Relaxed structures from a DFT study of the reaction Si-O + NH3 → Si-NH2 + H-O of one molecule with one Si-O bond in densified amorphous SiO2

They can include metastable forms, forms that only their symmetry keeps from distorting, and reference structures, such as a clean host or a free molecule. Many lattices were held, and may come from another functional. Learned potentials proposed many of the starting structures, and made any amorphous part.

A cell of the film after the reaction (3 H, 1 N, 80 O and 40 Si atoms), relaxed in r2SCAN+rVV10:
124
Lattice="11.391 0.0781 -0.3964 0.078 11.807 0.0343 -0.3978 0.0346 11.3801" pbc="T T T"
Si 10.978 3.971 -0.317
Si 7.061 1.081 -0.179
O 11.22 2.394 0.056
Si 6.655 4.048 0.149
Si 2.443 5.047 0.141
O 7.761 5.24 0.126
O 3.074 8.943 0.067
Si 4.235 0.866 0.225
O 7.412 2.612 0.241
Si 10.646 10.615 0.288
Si 4.505 9.588 0.504
O 0.846 10.263 0.616
O 4.185 11.143 0.744
O 3.031 3.834 1.025
O 2.464 6.387 1.036
O 9.858 9.391 0.976
O 10.182 0.155 1.06
O 10.438 4.657 1.057
O 7.212 11.802 1.068
Si 10.801 1.596 1.409
O 5.643 4.163 1.408
O 4.56 1.779 1.544
Si 4.319 3.341 1.858
O 5.099 8.913 1.852
O 8.727 7.41 2.219
O 9.74 2.484 2.26
Si 9.787 4.1 2.433
Si 9.229 8.936 2.39
O 6.268 6.586 2.472
Si 2.366 6.812 2.582
Si 7.153 11.325 2.607
O 0.742 1.293 2.673
O 8.342 4.784 2.664
O 1.225 7.952 2.67
O 8.003 9.938 2.784
Si 7.803 6.285 2.934
Si 5.284 7.785 2.985
O 3.037 0.286 3.224
O 3.783 7.255 3.223
O 5.643 11.151 3.192
O 7.763 0.723 3.407
O 4.009 3.624 3.418
O 0.957 10.508 3.366
O 2.022 5.504 3.465
O 10.422 8.935 3.504
Si 1.465 0.187 3.578
O 10.707 4.449 3.72
Si 0.645 8.978 3.785
Si 4.302 11.36 4.062
Si 2.936 4.455 4.298
O 5.958 8.267 4.404
O 7.877 6.482 4.54
O 3.616 9.977 4.593
O 1.776 3.465 4.852
Si 7.998 0.744 4.991
O 1.239 0.518 5.129
O 1.442 8.584 5.151
O 9.495 0.247 5.302
Si 0.263 3.861 5.307
O 4.554 0.427 5.367
Si 6.89 7.394 5.441
O 3.746 5.158 5.496
O 7.665 2.188 5.638
O 11.09 2.58 5.601
O 7.101 11.439 5.712
Si 2.749 9.292 5.785
O 10.169 7.138 6.211
O 5.954 6.411 6.306
Si 0.68 1.278 6.422
O 0.424 5.019 6.438
O 7.824 8.335 6.388
O 5.753 3.771 6.454
O 10.111 9.768 6.496
Si 5.736 11.782 6.513
Si 4.955 5.176 6.57
O 3.802 8.318 6.575
Si 10.02 11.357 6.731
H 2.934 1.718 6.765
Si 6.754 2.606 6.923
Si 9.377 8.382 6.881
O 2.171 10.334 6.896
Si 10.712 5.814 6.972
H 2.031 3.026 7.105
N 2.066 2.013 7.223
O 9.529 4.729 7.225
O 5.269 10.447 7.249
O -0.029 0.192 7.395
O 5.926 1.28 7.409
Si 4.612 9.059 7.78
O 8.932 11.683 7.884
O 4.317 5.29 8.041
O 7.69 3.104 8.138
Si 8.655 4.328 8.525
O 5.73 8.2 8.54
O 9.536 8.236 8.504
Si 2.392 10.572 8.496
O 2.853 0.242 8.708
O -0.131 6.216 8.822
O 3.525 9.484 8.886
O 3.392 2.999 9.048
O 7.776 5.638 8.95
Si 2.322 1.746 9.191
O 0.722 2.119 9.297
O 7.372 10.064 9.332
Si 4.011 4.436 9.374
Si 10.537 7.343 9.45
Si 8.447 11.257 9.362
O 1.181 10.184 9.488
O 9.566 3.95 9.807
Si 6.427 8.873 9.853
O 7.729 0.724 10.064
O 9.766 10.774 10.143
H 0.347 1.925 10.171
O 5.4 4.209 10.17
O 2.979 5.339 10.237
Si 7.974 6.316 10.422
O 5.15 1.036 10.639
O 9.574 6.626 10.551
O 7.214 7.71 10.613
O 0.295 8.047 10.641
O 2.54 1.424 10.847
O 5.318 9.473 10.839
Si 1.199 9.365 10.896
O 0.554 4.676 11.069

A cell of the film with the gas or its products, at a minimum along the reaction's path (3 H, 1 N, 80 O and 40 Si atoms), relaxed in r2SCAN+rVV10:
124
Lattice="11.6234 0.0906 0.259 0.0904 11.5433 0.0613 0.2577 0.0602 11.6599" pbc="T T T"
O 2.155 9.287 0.147
Si 0.679 8.588 0.264
O 11.22 9.874 0.354
O 5.528 3.95 0.701
O 4.178 7.073 0.807
O 9.81 5.708 1.019
O 8.367 1.207 1.177
O 1.111 3.415 1.236
O 6.858 9.066 1.345
Si 3.615 0.545 1.365
O 4.876 1.561 1.571
O 0.533 7.667 1.57
Si 4.952 3.141 1.985
O 4.045 10.646 2.029
O 2.328 1.199 2.103
O 9.626 3.269 2.335
Si 1.996 2.756 2.425
O 3.434 3.538 2.433
Si 9.392 4.902 2.366
Si 4.213 6.983 2.434
Si 9.122 1.744 2.501
O 7.808 5.171 2.486
O 9.085 9.7 2.564
O 10.27 0.594 2.758
O 2.697 6.547 2.838
Si 7.457 9.519 2.778
Si 1.429 7.565 2.923
O 5.355 6.008 2.985
O 2.015 9.071 3.05
O 5.917 3.525 3.245
O 4.491 8.421 3.154
Si 3.488 9.694 3.187
O 6.889 10.936 3.428
Si 6.551 5.039 3.477
Si 10.022 10.669 3.479
O 10.199 5.495 3.623
O 8.072 1.638 3.774
O 1.179 2.798 3.809
O 7.069 8.412 3.893
O 0.525 7.025 4.114
O 11.299 9.997 4.162
Si 7.639 0.228 4.504
O 3.41 10.63 4.491
Si 10.812 6.367 4.841
O 9.098 10.968 4.779
O 0.668 0.419 4.949
O 7.141 5.352 4.937
H 7.59 2.772 5.131
Si 0.848 2.001 5.186
O 9.798 7.512 5.365
Si 6.445 8.582 5.381
H 6.021 3.074 5.514
Si 11.814 10.581 5.6
O 5.498 9.866 5.657
O 5.626 7.271 5.844
N 6.976 3.112 5.868
O 1.201 9.375 5.884
Si 4.214 10.814 5.866
O 7.065 0.341 6.001
O 4.401 0.847 6.034
O 11.158 2.728 6.121
O 11.182 5.373 6.061
O 2.082 2.177 6.195
O 3.23 7.926 6.386
O 7.708 8.804 6.357
Si 7.581 4.835 6.473
O 4.335 3.367 6.641
H 7.029 2.47 6.656
O 9 4.006 6.732
Si 8.867 7.709 6.688
Si 3.529 1.97 6.821
Si 10.594 4.074 6.835
O 10.762 10.738 6.806
Si 2.302 9.082 6.992
O 8.222 6.306 7.071
Si 4.566 7.317 7.06
O 3.261 10.391 7.118
O 4.065 5.87 7.526
O 6.379 4.772 7.612
Si 4.817 4.474 7.738
Si 7.233 11.595 7.67
O 9.706 8.495 7.85
Si 9.981 10.088 8.052
O 6.883 1.569 8.186
O 8.625 10.975 8.179
O 5.177 8.205 8.274
O 6.047 10.682 8.281
O 3.357 1.577 8.39
O 11.091 4.123 8.379
O 1.725 8.609 8.417
O 1.005 6.062 8.711
O 4.306 3.866 9.143
Si 5.474 9.485 9.227
Si 1.69 7.339 9.419
O 10.863 10.233 9.39
Si 11.496 5.135 9.566
Si 6.743 2.044 9.741
Si 3.875 2.398 9.687
O 4.064 9.976 9.854
O 6.955 3.611 9.998
O 3.194 7.13 10.003
O 10.168 5.906 10.099
O 1.486 11.098 10.127
O 5.235 1.695 10.24
O 7.909 1.232 10.439
O 6.578 9.107 10.378
O 0.589 4.236 10.519
O 5.382 5.776 10.522
O 0.716 7.67 10.661
Si 11.521 10.911 10.693
O 2.732 2.674 10.787
Si 2.887 10.546 10.801
O 10.486 0.641 11.024
Si 6.486 4.725 11.073
Si 3.977 6.29 11.149
O 8.811 7.87 11.345
Si 8.91 0.505 11.438
Si 1.882 3.913 11.419
O 7.835 5.506 11.395
Si 9.236 6.292 11.369
O 8.616 10.486 11.425
O 3.459 0.255 11.507
Si 7.768 9.113 11.501
O 2.914 5.147 11.583

A cell of the film with the gas or its products, at a minimum along the reaction's path (3 H, 1 N, 80 O and 40 Si atoms), relaxed in r2SCAN+rVV10:
124
Lattice="11.6234 0.0906 0.259 0.0904 11.5433 0.0613 0.2577 0.0602 11.6599" pbc="T T T"
O 2.188 9.241 0.186
Si 0.703 8.555 0.32
O 11.269 9.865 0.423
O 5.422 3.995 0.59
O 4.189 7.026 0.826
O 9.817 5.874 1.062
O 8.519 1.262 1.209
O 1.107 3.416 1.258
Si 3.623 0.536 1.367
O 6.9 9.29 1.425
O 4.866 1.579 1.517
O 0.565 7.618 1.62
Si 4.902 3.163 1.868
O 2.327 1.188 2.087
O 9.825 3.397 2.146
O 4.063 10.673 2.097
Si 1.982 2.733 2.441
O 3.418 3.531 2.431
Si 9.486 4.974 2.367
Si 9.342 1.878 2.467
Si 4.246 6.976 2.457
O 7.908 5.219 2.61
O 9.127 9.941 2.59
O 10.513 0.732 2.7
Si 7.507 9.821 2.845
O 2.739 6.532 2.893
O 5.942 3.562 3.049
O 5.423 6.041 3.031
Si 1.463 7.544 2.972
O 2.026 9.058 3.063
O 4.513 8.421 3.155
Si 3.499 9.68 3.214
Si 6.582 5.011 3.468
Si 10.091 10.892 3.503
O 6.968 11.226 3.502
O 10.293 5.526 3.644
O 8.389 1.935 3.76
O 1.206 2.737 3.854
O 7.116 8.675 3.937
H 6.176 2.532 4.24
O 0.582 7.029 4.2
O 11.274 10.049 4.204
Si 7.67 0.628 4.608
O 3.392 10.558 4.552
O 9.203 11.341 4.753
Si 10.862 6.366 4.893
N 6.358 1.875 5.003
O 7.023 5.02 5.024
O 0.706 0.379 5.086
Si 0.81 1.973 5.239
H 5.485 1.448 5.316
O 9.812 7.477 5.434
Si 6.514 8.739 5.426
Si 11.785 10.545 5.666
H 6.685 2.405 5.814
O 5.737 7.365 5.827
O 5.489 9.931 5.782
O 1.172 9.302 5.903
Si 4.131 10.755 5.955
O 4.202 0.797 6.126
O 11.082 2.694 6.107
O 11.156 5.343 6.112
O 7.333 0.092 6.173
O 1.954 2.244 6.338
O 7.778 8.868 6.421
Si 7.653 4.972 6.527
O 3.271 7.866 6.453
O 4.283 3.301 6.618
O 8.917 3.965 6.589
Si 8.909 7.772 6.748
Si 10.526 4.029 6.824
Si 3.407 1.97 6.915
O 10.731 10.675 6.877
Si 2.264 8.987 7.019
O 8.179 6.377 7.141
Si 4.681 7.346 7.06
O 3.192 10.31 7.196
O 6.483 4.396 7.465
O 4.333 5.845 7.478
Si 4.888 4.37 7.674
Si 7.352 11.579 7.808
O 9.742 8.456 7.953
O 6.987 1.596 8.211
Si 10.018 10.058 8.181
O 5.274 8.221 8.291
O 10.927 4.112 8.398
O 1.64 8.517 8.416
O 6.102 10.724 8.414
O 3.322 1.581 8.484
O 8.69 10.934 8.463
O 0.949 5.997 8.758
O 4.36 3.857 9.11
Si 5.521 9.491 9.286
Si 1.642 7.283 9.452
O 10.969 10.147 9.466
Si 11.419 5.088 9.602
Si 6.825 2.117 9.738
Si 3.931 2.414 9.735
O 4.068 9.909 9.869
O 6.999 3.705 9.97
O 3.173 7.112 9.978
O 10.116 5.898 10.15
O 1.536 11.071 10.171
O 5.316 1.745 10.253
O 8.006 1.392 10.504
O 0.556 4.16 10.52
O 5.377 5.838 10.467
O 6.574 9.121 10.48
O 0.713 7.631 10.721
O 2.802 2.703 10.848
Si 2.922 10.497 10.831
Si 11.577 10.889 10.754
O 10.566 0.647 11.014
Si 6.481 4.797 11.039
Si 3.966 6.295 11.137
Si 1.868 3.908 11.434
Si 9.209 6.376 11.417
O 8.798 7.952 11.4
O 8.644 10.576 11.405
O 3.519 0.213 11.509
Si 8.991 0.58 11.456
O 7.8 5.582 11.482
O 2.874 5.172 11.568
Si 7.782 9.223 11.578

A cell of the film with the gas or its products, at a minimum along the reaction's path (3 H, 1 N, 80 O and 40 Si atoms), relaxed in r2SCAN+rVV10:
124
Lattice="11.6234 0.0906 0.259 0.0904 11.5433 0.0613 0.2577 0.0602 11.6599" pbc="T T T"
O 2.081 9.339 0.194
Si 0.612 8.629 0.326
O 11.137 9.887 0.343
O 5.517 3.862 0.611
O 4.153 7.236 0.732
O 9.791 5.704 1.003
O 8.3 1.159 1.13
O 1.125 3.453 1.261
O 6.828 9.032 1.301
Si 3.544 0.503 1.357
O 4.834 1.484 1.539
O 0.43 7.733 1.65
Si 4.932 3.07 1.907
O 3.916 10.585 2.007
O 2.276 1.178 2.109
O 9.579 3.23 2.244
Si 9.367 4.862 2.329
Si 4.155 7.01 2.34
Si 9.063 1.71 2.44
Si 1.985 2.742 2.431
O 3.437 3.488 2.404
O 7.794 5.159 2.509
O 9.023 9.67 2.541
O 10.21 0.56 2.719
O 5.282 5.954 2.737
O 2.647 6.53 2.721
Si 7.394 9.51 2.741
Si 1.365 7.501 2.967
O 5.905 3.467 3.148
O 4.435 8.39 3.164
O 1.954 8.998 3.195
Si 3.419 9.658 3.215
Si 6.432 5.004 3.337
O 6.829 10.933 3.386
Si 9.953 10.644 3.454
O 10.167 5.381 3.629
O 8.023 1.651 3.718
O 1.164 2.793 3.812
O 6.992 8.405 3.86
O 0.542 6.8 4.15
O 11.208 9.945 4.159
Si 7.575 0.256 4.455
O 3.4 10.637 4.487
O 9.018 10.965 4.741
O 6.75 5.437 4.841
O 0.591 0.379 4.861
Si 10.781 6.205 4.88
H 8.209 3.161 5.097
Si 0.839 1.938 5.155
O 9.837 7.456 5.32
Si 6.38 8.562 5.352
Si 11.724 10.566 5.581
O 5.491 9.875 5.657
O 5.512 7.299 5.852
O 1.115 9.404 5.936
Si 4.207 10.828 5.858
O 7.018 0.399 5.954
O 4.435 0.845 6.032
N 7.819 3.402 6.003
O 2.087 2.042 6.141
H 7.105 2.714 6.237
O 11.193 2.656 6.165
O 10.921 5.218 6.155
Si 7.289 5.006 6.303
O 7.668 8.681 6.313
O 3.125 7.979 6.405
O 4.264 3.372 6.586
Si 8.879 7.653 6.611
Si 3.525 1.947 6.797
O 10.661 10.743 6.774
O 8.285 6.161 6.888
Si 2.243 9.163 7.026
Si 10.804 3.899 7.135
Si 4.45 7.348 7.064
O 3.232 10.447 7.104
H 8.739 3.274 7.261
O 6.217 4.839 7.491
O 3.919 5.898 7.495
Si 7.16 11.63 7.622
Si 4.664 4.496 7.677
O 9.655 8.457 7.799
O 9.44 3.572 7.91
Si 9.896 10.069 8.018
O 6.809 1.599 8.121
O 8.529 10.939 8.132
O 5.099 8.222 8.267
O 5.977 10.703 8.251
O 3.326 1.601 8.375
O 11.766 4.111 8.416
O 1.739 8.764 8.501
O 0.989 6.268 8.678
O 4.231 3.912 9.112
Si 5.417 9.508 9.211
O 10.787 10.2 9.357
Si 1.692 7.465 9.463
Si 11.653 5.217 9.587
Si 6.692 2.061 9.673
Si 3.83 2.433 9.669
O 6.897 3.636 9.878
O 4.013 9.986 9.87
O 10.202 5.831 10.042
O 3.19 7.153 9.998
O 1.414 11.093 10.114
O 5.191 1.733 10.211
O 6.535 9.094 10.336
O 7.828 1.223 10.394
O 5.422 5.823 10.526
O 0.698 4.488 10.644
O 0.719 7.695 10.727
Si 11.446 10.898 10.659
O 2.708 2.719 10.788
Si 2.817 10.559 10.798
O 10.41 0.633 10.96
Si 6.483 4.698 11.02
Si 4.013 6.349 11.133
Si 9.248 6.236 11.308
O 8.765 7.81 11.267
Si 8.836 0.483 11.376
O 7.868 5.409 11.366
O 8.57 10.454 11.363
O 3.389 0.275 11.488
Si 1.957 3.989 11.482
Si 7.734 9.072 11.451
O 3.052 5.163 11.662

A cell of the film after the reaction (3 H, 1 N, 80 O and 40 Si atoms), relaxed in r2SCAN+rVV10:
124
Lattice="11.6234 0.0906 0.259 0.0904 11.5433 0.0613 0.2577 0.0602 11.6599" pbc="T T T"
O 2.083 9.224 0.114
Si 0.597 8.546 0.263
O 11.156 9.846 0.329
O 5.416 3.89 0.711
O 4.146 6.989 0.808
O 8.327 1.216 1.135
O 9.667 5.765 1.058
O 1.066 3.281 1.194
O 6.845 9.09 1.293
Si 3.513 0.448 1.372
O 4.771 1.468 1.531
O 0.419 7.617 1.566
Si 4.839 3.035 1.972
O 3.968 10.542 2.013
O 2.241 1.085 2.156
O 9.563 3.302 2.283
Si 1.891 2.649 2.439
O 3.33 3.431 2.448
Si 9.278 4.921 2.385
Si 4.13 6.863 2.434
Si 9.06 1.775 2.463
O 9.055 9.759 2.557
O 7.711 5.117 2.698
Si 7.425 9.578 2.724
O 10.223 0.648 2.758
O 2.596 6.442 2.778
Si 1.34 7.464 2.901
O 5.224 5.859 3.024
O 1.926 8.967 3.018
O 5.818 3.355 3.219
O 4.403 8.304 3.153
Si 3.402 9.579 3.16
O 6.845 10.994 3.368
Si 9.969 10.731 3.495
Si 6.372 4.854 3.574
O 10.129 5.481 3.636
O 8.014 1.72 3.734
O 1.021 2.733 3.795
O 7.017 8.459 3.823
O 0.495 6.909 4.136
O 11.248 10.048 4.17
Si 7.557 0.321 4.454
O 3.289 10.493 4.47
H 9.05 3.948 4.717
O 9.016 11.05 4.769
Si 10.742 6.333 4.875
O 0.704 0.392 5.038
O 6.719 5.022 5.122
Si 0.767 1.994 5.234
O 9.784 7.571 5.309
Si 6.395 8.64 5.306
O 5.463 9.924 5.584
Si 11.796 10.565 5.619
N 8.869 3.778 5.701
H 8.542 2.809 5.75
O 5.596 7.33 5.778
Si 4.117 10.778 5.808
O 6.967 0.486 5.939
O 4.249 0.813 5.901
O 1.133 9.306 5.902
O 10.919 5.355 6.148
O 2.029 2.291 6.171
O 11.07 2.642 6.221
O 7.665 8.858 6.278
O 3.164 7.817 6.443
O 4.353 3.317 6.517
Si 7.644 4.849 6.516
Si 8.83 7.786 6.601
Si 3.485 1.974 6.729
O 10.712 10.734 6.79
Si 10.382 3.984 6.908
O 8.173 6.351 6.908
Si 4.58 7.305 7.032
Si 2.253 9.016 7
O 3.228 10.316 7.09
Si 7.059 0.145 7.538
O 4.269 5.817 7.494
Si 4.882 4.352 7.633
O 6.475 4.432 7.553
O 8.908 4.135 7.84
O 9.611 8.521 7.822
Si 9.89 10.123 8.023
O 6.83 1.641 8.144
O 8.543 11.026 8.084
O 5.171 8.232 8.23
O 5.979 10.74 8.218
O 3.347 1.538 8.297
O 11.246 4.043 8.345
O 1.678 8.596 8.444
O 0.95 6.055 8.712
H 8.913 4.405 8.771
O 4.329 3.797 9.048
Si 5.436 9.531 9.171
Si 1.635 7.316 9.434
O 10.757 10.239 9.372
Si 11.493 5.067 9.55
Si 3.848 2.352 9.604
Si 6.695 2.02 9.714
O 4.018 9.965 9.83
O 3.139 7.078 10.008
O 6.943 3.57 10.06
O 10.075 5.748 10.089
O 1.423 11.043 10.086
O 5.189 1.647 10.209
O 6.552 9.163 10.318
O 7.864 1.18 10.386
O 5.326 5.712 10.507
O 0.551 4.227 10.552
O 2.691 2.636 10.688
O 0.637 7.619 10.664
Si 11.459 10.887 10.67
Si 2.817 10.493 10.773
O 10.459 0.641 11.01
Si 6.407 4.671 11.113
Si 3.925 6.226 11.144
O 8.739 7.839 11.243
Si 9.151 6.26 11.347
Si 8.878 0.499 11.404
Si 1.855 3.836 11.403
O 7.745 5.479 11.45
Si 7.737 9.12 11.441
O 8.624 10.469 11.393
O 3.348 0.201 11.511
O 2.883 5.071 11.591

A cell of the film with the gas or its products, at a minimum along the reaction's path (3 H, 1 N, 80 O and 40 Si atoms), relaxed in r2SCAN+rVV10:
124
Lattice="11.6234 0.0906 0.259 0.0904 11.5433 0.0613 0.2577 0.0602 11.6599" pbc="T T T"
Si 0.636 8.534 0.151
O 5.471 3.885 0.671
O 4.121 6.87 0.786
O 9.665 5.774 1.045
O 8.371 1.227 1.117
O 1.059 3.195 1.081
Si 3.607 0.392 1.259
O 6.849 9.159 1.266
O 4.846 1.427 1.449
O 0.47 7.587 1.44
Si 4.88 2.993 1.892
O 4.057 10.492 1.918
O 2.307 1.015 1.999
O 9.617 3.31 2.233
Si 1.934 2.569 2.295
O 3.353 3.386 2.303
Si 9.107 1.792 2.447
Si 9.268 4.905 2.356
Si 4.135 6.798 2.417
O 9.076 9.788 2.512
O 7.677 5.072 2.557
O 10.27 0.66 2.722
Si 7.449 9.615 2.699
O 2.584 6.432 2.772
Si 1.347 7.492 2.798
O 1.966 8.981 2.891
O 5.215 5.804 3.074
O 4.427 8.255 3.092
Si 3.456 9.555 3.069
O 5.807 3.304 3.187
O 6.881 11.017 3.369
Si 6.411 4.786 3.507
Si 10.003 10.746 3.452
O 10.046 5.512 3.624
O 8.06 1.748 3.71
O 1.125 2.622 3.673
O 7.065 8.463 3.779
O 0.435 6.994 4.009
O 11.271 10.017 4.101
Si 7.614 0.357 4.441
O 3.347 10.48 4.373
H 1.943 5.579 4.733
O 9.069 11.071 4.738
Si 10.717 6.386 4.795
O 0.694 0.37 4.965
O 6.947 4.902 5.024
Si 0.868 1.972 5.134
H 3.101 4.524 5.154
O 9.767 7.588 5.318
Si 6.447 8.599 5.264
Si 0.209 10.438 5.288
N 2.15 4.817 5.37
O 5.475 9.844 5.543
O 5.691 7.246 5.73
Si 4.157 10.738 5.731
O 4.339 0.762 5.84
O 1.195 9.263 5.781
O 6.993 0.461 5.912
O 11.169 2.728 6.035
O 10.998 5.421 6.055
O 2.084 2.109 6.167
H 2.184 5.236 6.299
O 7.68 8.839 6.275
O 3.252 7.791 6.362
O 4.417 3.259 6.5
O 8.911 3.885 6.525
Si 7.652 4.898 6.487
Si 8.847 7.787 6.636
Si 3.565 1.89 6.697
Si 10.52 4.027 6.731
O 10.774 10.661 6.745
Si 2.298 8.971 6.898
O 8.208 6.347 6.996
Si 4.653 7.263 6.977
O 3.243 10.289 7.002
O 4.312 5.775 7.442
Si 7.104 0.151 7.505
O 6.528 4.448 7.539
Si 4.932 4.311 7.618
O 9.625 8.526 7.848
Si 9.932 10.13 7.997
O 8.6 11.05 8.043
O 6.847 1.637 8.124
O 5.252 8.185 8.17
O 6.037 10.715 8.168
O 3.466 1.453 8.265
O 10.903 4.099 8.306
O 1.688 8.508 8.314
O 0.914 5.973 8.644
O 4.351 3.756 9.013
Si 5.491 9.5 9.105
Si 1.624 7.253 9.335
O 10.804 10.271 9.336
Si 11.386 5.062 9.511
Si 3.908 2.296 9.572
Si 6.76 2.041 9.689
O 4.038 9.9 9.705
O 3.122 7.018 9.936
O 6.98 3.596 10.014
O 1.476 11.044 10.021
O 10.088 5.843 10.108
O 5.262 1.657 10.213
O 7.961 1.238 10.345
O 6.578 9.167 10.288
O 0.506 4.112 10.413
O 5.304 5.676 10.45
O 0.632 7.627 10.547
O 2.694 2.568 10.596
Si 11.512 10.909 10.63
Si 2.871 10.457 10.67
O 10.523 0.659 10.997
Si 6.433 4.687 11.063
Si 3.896 6.16 11.084
Si 1.818 3.758 11.283
Si 9.145 6.306 11.35
O 8.764 7.891 11.267
O 8.648 10.509 11.346
O 3.468 0.14 11.393
Si 8.936 0.53 11.38
O 7.723 5.556 11.412
Si 7.757 9.165 11.423
O 2.824 5.012 11.48
O 2.389 9.248 11.665
O 11.47 9.912 11.935

A cell of the film with the gas or its products, at a minimum along the reaction's path (3 H, 1 N, 80 O and 40 Si atoms), relaxed in r2SCAN+rVV10:
124
Lattice="11.6234 0.0906 0.259 0.0904 11.5433 0.0613 0.2577 0.0602 11.6599" pbc="T T T"
Si 0.669 8.516 0.137
O 5.402 3.976 0.649
O 4.016 6.918 0.714
O 0.968 3.209 0.794
O 9.652 5.807 1.019
O 8.345 1.227 1.125
Si 3.61 0.432 1.212
O 6.988 9.209 1.27
O 0.485 7.586 1.436
O 4.789 1.508 1.491
O 2.213 1.016 1.787
Si 4.759 3.088 1.868
Si 1.763 2.556 2.027
O 4.041 10.574 1.958
O 9.562 3.349 2.197
O 3.179 3.394 2.213
Si 9.24 4.942 2.323
Si 4.099 6.867 2.345
Si 9.038 1.847 2.455
O 7.652 5.082 2.551
Si 7.509 9.652 2.74
O 9.151 9.819 2.661
O 10.211 0.753 2.777
O 2.584 6.463 2.794
Si 1.35 7.522 2.8
O 1.938 9.025 2.872
O 5.217 5.908 2.967
O 4.404 8.317 3.024
Si 3.424 9.604 3.065
O 0.678 2.525 3.21
O 5.654 3.42 3.185
O 6.918 11.053 3.39
Si 6.353 4.869 3.472
O 10.046 5.56 3.569
Si 10.016 10.867 3.572
O 7.98 1.82 3.714
O 7.029 8.503 3.787
O 0.429 7.068 4.015
O 11.378 10.333 4.21
O 3.296 10.476 4.403
Si 7.577 0.431 4.482
Si 10.701 6.446 4.736
Si 0.75 2.248 4.803
O 9.053 11.187 4.841
H 2.881 3.373 5.049
H 1.59 4.38 5.006
O 6.845 5.047 4.998
O 0.999 0.658 5.087
O 9.72 7.622 5.244
N 1.897 3.453 5.302
Si 6.392 8.662 5.268
Si 0.372 10.745 5.372
O 5.461 9.947 5.521
O 5.596 7.327 5.72
O 11.017 2.777 5.832
O 1.224 9.454 5.844
Si 4.104 10.774 5.753
O 6.908 0.562 5.941
O 4.078 0.818 5.882
O 11.053 5.436 5.95
O 7.64 8.904 6.263
O 8.843 4.006 6.367
Si 7.6 5.031 6.438
O 3.164 7.758 6.479
O 4.415 3.156 6.64
Si 10.437 4.077 6.6
Si 8.853 7.897 6.584
O 10.915 11.011 6.808
H 1.801 2.881 6.867
O 8.209 6.453 6.984
Si 4.61 7.246 7.012
Si 2.279 9.016 6.962
Si 3.623 1.788 7.097
O 3.311 10.26 7.076
O 2.068 2.098 7.42
O 4.303 5.727 7.429
Si 7.11 0.215 7.531
O 6.545 4.505 7.521
Si 4.96 4.28 7.668
O 9.735 8.706 7.678
Si 10.019 10.306 7.944
O 8.645 11.153 7.982
O 6.893 1.681 8.21
O 10.816 4.135 8.169
O 5.3 8.152 8.173
O 6.113 10.697 8.182
O 1.592 8.603 8.356
O 4.066 1.166 8.53
O 0.803 6.068 8.521
O 4.516 3.681 9.101
Si 5.55 9.476 9.1
Si 1.566 7.274 9.283
O 10.823 10.381 9.335
Si 11.356 5.069 9.377
O 4.083 9.823 9.694
Si 4.201 2.21 9.756
Si 6.982 2.164 9.757
O 3.091 7.022 9.81
O 7.109 3.744 10.041
O 1.552 11.062 10.033
O 0.625 4.047 10.098
O 10.074 5.787 10.095
O 8.318 1.479 10.275
O 6.631 9.157 10.296
O 5.308 5.758 10.399
O 5.581 1.751 10.494
O 2.865 2.515 10.612
O 0.649 7.565 10.57
Si 2.943 10.437 10.649
Si 11.588 10.936 10.64
Si 3.868 6.204 10.989
O 10.658 0.677 11.121
Si 1.878 3.736 11.058
Si 6.429 4.791 11.068
O 8.872 7.965 11.214
O 3.637 0.103 11.324
O 2.828 5.016 11.334
Si 9.154 6.355 11.32
O 8.645 10.619 11.265
Si 9.049 0.604 11.386
Si 7.838 9.223 11.401
O 7.671 5.726 11.452
O 2.421 9.242 11.649
O 11.505 9.885 11.895
